Computed values

compound	symmetry	functional	rigidity modulus [GPa]	Young's modulus (Y) [GPa]	Poisson ratio	volumetric mass density [g/cm^3]	bulk modulus B [GPa]	elastic anisotropy index Aᵁ
TbMnSi	P4/nmm	r2SCAN	64.2	154	0.20	6.91	85.9	0.11